Computed values

r2SCAN gives orthorhombic Ba1 Ni1 P1(201) surface (Pnma, #62) (no spin) a surface energy σ of 0.81 J/m².